DFT results

With LDA, we obtain for Ag2ZnSiSe2S2 [C2] a V/N of 21.1 Å3/atom.
Calculations on NiSbTe [P3m1] with RPA@r2SCAN (remark: doubtful: it includes the strain energy of another functional's geometry) yield a formation energy per atom of -0.17 eV/atom.
Calculations on ZrAgInSn [Pmmm] with HSE yield a computed VBM–CBM gap of 0.00 eV.
Calculations on Pt5Mg [P4/mmm] with TPSS yield a near-Fermi-level density of states (DOS, window half-width ≈ 0.2 eV) of 1.208 states/eV per atom.
Calculations on Zr3Ta6B2C [C2/m] with AM05 (remark: doubtful: it includes the strain energy of another functional's geometry) yield a formation energy per atom of -0.25 eV/atom.
Calculations on CsLaIn2I6 [R3] with r²SCAN yield a hole effective mass m_h* harmonically averaged over directions of 0.677 m0.
Calculations on La10CuAu [I4/mmm] with BEEF-vdW yield a near-Fermi-level density of states (DOS, window half-width ≈ 0.4 eV) of 1.584 states/eV per atom and a mixing enthalpy with respect to P4/mmm La5Au and P4/mmm La5Cu of 2.529 meV/atom.
With SOGGA, we obtain for Hg2Be4S3Se3 [P3m1] a frequency of the lowest Γ-point optical mode (negative values denote imaginary frequencies) of 24.59 cm⁻¹.